Simulation summary

## second transition state in the aqueous cleavage of the Si-C bond of Si(OH)3-CH2Si(OH)3 (a cluster model of SiC or SiCO) by OH⁻, 3 further explicit waters, etchant at 1 mol/L, associative path; at this point: Si-C breaks and H transfer
ωB97M-V/SMD//B3LYP-D4 results
Wiberg index of the scissile Si–C bond to the leaving group: 0.18
intrinsic atomic orbital partial charge on the central silicon atom: 1.88 e
intrinsic atomic orbital (IAO) charge of the departing carbon: -1.29 e

## tetragonal pentamolybdenum trisilicide
RPBE results
remark: not checked against measurements
combined area of the spin-up and spin-down Fermi surfaces: 19.0 Å⁻²
v_F (Fermi-surface average): 3.46 ×10⁵ m/s
N(E_F): 0.551 states/(eV atom)

## gas-phase reaction Ge(MeCp)2 → Ge(MeCp) + MeCp
a collision-limit estimate on CCSD(T)//PBE0-D3(BJ) results
remark: not checked against measurements
log10 of an upper bound on the high-pressure rate constant in s⁻¹ at 200 °C: -9.3
log10 of an upper bound on the high-pressure rate constant in s⁻¹ at 300 °C: -4.1
log10 of an upper bound on the high-pressure rate constant in s⁻¹ at 400 °C: -0.5

## Al(CH3)3F* → Al(CH3)3* + F* on Rh(111)
harmonic transition-state theory on optB88-vdW//rev-vdW-DF2 results
remark: the same calculation in rev-vdW-DF2 missed its lab check on barriers; a bond is so stretched that an adsorbate may be little more than its pieces; a pose with a barely broken bond is lower; only an estimate, as no saddle converged
log10 of the rate constant of the forward reaction in s⁻¹ at 200 °C: 7.3
log10 of the rate constant of the forward reaction in s⁻¹ at 300 °C: 8.1
log10 of the rate constant of the forward reaction in s⁻¹ at 400 °C: 8.6

## monoclinic hafnium dioxide in P21/c, C_i, charge +3, spin 1/2, about C1 symmetry, nucleus: O with 1 C at 1.36 Å and 3 Hf at 2.19 to 2.33 Å, 1.36 Å from the atom with the most spin
DD-PBE0 on HSE06 geometries results
remark: this charge is never the stable one
¹⁷O A_iso: -34.8 MHz
axial component of the ¹⁷O hyperfine tensor, (A∥ − A_iso)/2: -18.4 MHz
¹⁷O C_Q: -7.58 MHz
integrated spin magnetization in the atom's Voronoi volume: 0.099 electrons

## amorphous 1:4:1 indium-gallium-zinc oxide, O atom (bonded to 2 Ga and 1 Zn at 1.88 to 1.91 Å), quenched, defect-free, sample ID 2
LAK on r2SCAN geometries results
remark: such values missed their lab check; a learned potential made the glass
¹⁷O NMR quadrupolar coupling parameter C_Q: 5.93 MHz

## monolayer MoS2 + 5.7 F/nm² adsorbed, removal of one surface atom as SF4(g), periodic surface cell, 1.40 nm² in area
HSE06//r2SCAN+rVV10 results
remark: not checked against measurements; a rebuilt layer, which a real surface needn't reach; an upper bound
energy of removal at the most favourable site found, using surface ligands where any are needed: 0.92 eV

## clean (101)-oriented anatase-type TiO2 surface, surface Ti atom (bonded to 5 O, and to O of the adsorbate; 0.8 Å below the adsorbate-free surface's top heavy atom) beside reacted MoOCl4 (split into Cl3MoO (on O and Ti) and Cl (on Ti)), surface coverage 0.86 nm⁻²
r2SCAN ΔSCF on r2SCAN+rVV10 geometries results
remark: its lab check passed, but had no case like this; other products may be lower; less sure for a transition metal in a compound
Ti 2p3/2 CLS relative to the substrate component: -0.13 eV
Ti 2p3/2 core-level shift excluding final-state screening, relative to the same line of the substrate: -0.29 eV
Ti 2p3/2 final-state shift vs. the substrate line: 0.16 eV